Task: estimate the derived from perturbation theory for the dielectric response (r²SCAN) result for INbO2 in P2_1/m.
Answer: largest principal Born charge of Nb 7.60 e and largest principal refractive index 2.66